{"formula": "molecular O2 at an interstitial site in a-Ga-Zn-O (Ga:Zn atomic ratio 2:1)", "xc": "DD-PBE0", "remark": "a learned potential made the glass; not checked against measurements, and a related check on crystals missed", "void-adjacent-site standard deviation of the effective U [eV]": 0.51}